Calculated properties

| Crystal | Space group | Method | Result |
|---|---|---|---|
| Ag(NO₃)₂ | P2₁/c, No. 14 | r2SCAN+rVV10 | single-crystal elastic constant C11 31.1 GPa; single-crystal elastic constant C12 23.6 GPa; single-crystal elastic constant C13 17.5 GPa; single-crystal elastic constant C22 42.3 GPa; single-crystal elastic constant C23 35.9 GPa; single-crystal elastic constant C33 56.3 GPa |
| Ta₂NbW₃ | Cmmm, No. 65 | DFT (r2SCAN) | shortest Nb–W distance 2.79 Å; shortest Ta–W distance 2.79 Å |